First-principles data

1. silver copper sulfide (AgCuS) (space group Cmcm), neutral copper vacancy defect (v$_{Cu}$), relative to the pure elements, supercell of 24 atoms: LDA (remark: doubtful: it includes the strain energy of another functional's geometry) energy of formation 0.5 eV
2. C5 Mo1 Si4 (space group P3m1), neutral carbon-on-silicon antisite (C$_{Si}$) (site 2 of 4), relative to the pure elements, supercell of 40 atoms: LDA (remark: doubtful: it includes the strain energy of another functional's geometry) energy of formation 4.3 eV
3. rubidium niobate (RbNbO$_3$) (space group P4mm), neutral rubidium vacancy defect (v$_{Rb}$), relative to the pure elements, supercell of 30 atoms: PBE energy of formation 3.6 eV
4. ordered LuAl$_{0.5}$Ga$_{0.5}$B$_4$ (space group Amm2), neutral boron vacancy defect (v$_{B}$) (site 1 of 5), relative to the pure elements, supercell of 24 atoms: r2SCAN energy of formation 2.4 eV
5. In2SeS (space group P-3m1), neutral S-on-Se antisite, under -1.5% of biaxial strain in the (0001) plane, 32-atom cell, from the pure elements: SevenNet-0+D3(BJ) (machine-learned potential) energy of formation -0.3 eV
6. ordered Sn$_{0.5}$Si$_{0.5}$O$_2$ (space group Pc), neutral oxygen vacancy defect (v$_{O}$) (site 2 of 4), relative to the pure elements, supercell of 24 atoms: LDA (remark: doubtful: it includes the strain energy of another functional's geometry) energy of formation 5.2 eV
7. ordered Sc$_{0.6}$In$_{0.4}$N (space group R$\bar{3}$m), neutral indium vacancy defect (v$_{In}$), relative to the pure elements, supercell of 30 atoms: PBE energy of formation 4.5 eV
8. Sr2CuAsO6 (space group Fm-3m), neutral Cu vacancy, 40-atom cell, from the pure elements: PBEsol energy of formation 3.1 eV
9. ScInAl2N4 (space group I-4), neutral Sc-on-In antisite, 32-atom cell, from the pure elements: PET-OMat-S (machine-learned potential) energy of formation -3.2 eV
10. Ga2AlP3 (space group P3m1), neutral Al interstitial, 24-atom cell, from the pure elements: LDA (remark: doubtful) energy of formation 2.9 eV
11. ordered PbS$_{0.25}$Se$_{0.25}$Te$_{0.5}$ (space group Pmm2), neutral lead vacancy defect (v$_{Pb}$) (site 3 of 4), relative to the pure elements, supercell of 32 atoms: PBE (remark: doubtful: it includes the strain energy of another functional's geometry) energy of formation 2.1 eV
12. ordered Ge$_{0.5}$Si$_{2.5}$N$_4$ (space group Pm), neutral silicon vacancy defect (v$_{Si}$) (site 1 of 5), relative to the pure elements, supercell of 28 atoms: PET-OMat-S (machine-learned potential) energy of formation 11.1 eV
13. MgAgAs-type LuNiSb, neutral nickel vacancy defect (v$_{Ni}$), relative to the pure elements, supercell of 24 atoms: r2SCAN energy of formation 0.7 eV
14. Al2 In1 Sb3 (space group P1), neutral indium vacancy defect (v$_{In}$) (site 1 of 2), relative to the pure elements, supercell of 24 atoms: r2SCAN (remark: doubtful) energy of formation 2.8 eV
15. HfZrC2 (space group R-3m), neutral Hf interstitial, 28-atom cell, from the pure elements: LDA (remark: doubtful: it includes the strain energy of another functional's geometry) energy of formation 8.2 eV
16. ordered AlP$_{0.375}$As$_{0.625}$ (space group R3m), neutral aluminum vacancy defect (v$_{Al}$) (site 3 of 8), relative to the pure elements, supercell of 48 atoms: PBE+D3(BJ) (remark: doubtful: it includes the strain energy of another functional's geometry) energy of formation 5.1 eV
17. Zr2GeSiO8 (space group I-4), neutral O vacancy (next to 1 Si), 24-atom cell, from the pure elements: PBE energy of formation 5.5 eV
18. C1 N2 Ti3 (space group P$\bar{3}$m1), neutral titanium vacancy defect (v$_{Ti}$) (next to 3 C and 3 N), relative to the pure elements, supercell of 24 atoms: revPBE (remark: doubtful: it includes the strain energy of another functional's geometry) energy of formation 5.1 eV
19. ordered W$_{0.5}$Mo$_{0.5}$O$_3$ (space group P4mm), neutral oxygen vacancy defect (v$_{O}$) (next to 1 Mo), relative to the pure elements, supercell of 32 atoms: PBEsol energy of formation 2.9 eV
20. zinc metastannate (ZnSnO$_3$) (space group R32), neutral tin vacancy defect (v$_{Sn}$), relative to the pure elements, supercell of 40 atoms: r2SCAN energy of formation 10.6 eV
21. C2 Nb2 Ta1 Ti1 (space group P3m1), neutral niobium-on-tantalum antisite (Nb$_{Ta}$), relative to the pure elements, supercell of 24 atoms: PBEsol energy of formation 0.1 eV
22. monoclinic zirconium dioxide (space group P2$_1$/c), neutral zirconium vacancy defect (v$_{Zr}$), 24-atom supercell, O-rich conditions: SevenNet-0 (machine-learned potential) energy of formation 5.6 eV
23. Bi3SbTe6, neutral Te vacancy (site 5 of 6) in a sheet, 20-atom cell, from the pure elements: PET-MAD-S 1.6+D3(BJ) (machine-learned potential) energy of formation 1.5 eV
24. BiSb3Se2Te4 (space group P1), neutral Bi-on-Se antisite (next to 1 Bi and 5 Sb), 30-atom cell, from the pure elements: PET-OMat-S+D3(BJ) (machine-learned potential) energy of formation 1.5 eV
25. SrZrNi4P4 (space group C2/m), neutral P vacancy (site 1 of 2), 30-atom cell, from the pure elements: PBE (remark: doubtful: it includes the strain energy of another functional's geometry) energy of formation 2.1 eV
26. ordered Ga$_{1.5}$Al$_{0.5}$O$_3$ (space group R3), neutral oxygen vacancy defect (v$_{O}$) (site 2 of 2), relative to the pure elements, supercell of 40 atoms: PBE energy of formation 4.9 eV
27. CdSe (space group Fm-3m), neutral Cd vacancy, 32-atom cell, Cd-rich: PBE energy of formation 1.9 eV
28. MgGa3 (space group P63/mmc), neutral Mg vacancy, 24-atom cell, Mg-rich: LDA (remark: doubtful: it includes the strain energy of another functional's geometry) energy of formation 0.6 eV
29. ordered Ge$_{0.7}$Si$_{0.3}$ (space group Cm), neutral silicon vacancy defect (v$_{Si}$) (site 3 of 3), 30-atom supercell, Si-rich conditions: SevenNet-l3i5 (machine-learned potential) energy of formation 1.9 eV
30. ordered AlP$_{0.5}$As$_{0.5}$ (space group R3m), neutral aluminum vacancy defect (v$_{Al}$) (next to 4 P), relative to the pure elements, supercell of 32 atoms: PET-OMat-S (machine-learned potential) (remark: doubtful: the cell, or its vacuum, may be too small for this result) energy of formation 3.7 eV
31. hafnium ditelluride (HfTe$_2$) (space group P$\bar{3}$m1), neutral oxygen in an interstitial position (O$_{i}$), 27-atom supercell, Hf-rich conditions: PBE (remark: doubtful: it includes the strain energy of another functional's geometry) energy of formation -2.1 eV
32. ordered InP$_{0.25}$Sb$_{0.75}$ (space group Pmm2), neutral indium vacancy defect (v$_{In}$) (next to 1 P and 3 Sb), relative to the pure elements, supercell of 32 atoms: r2SCAN (remark: doubtful) energy of formation 2.7 eV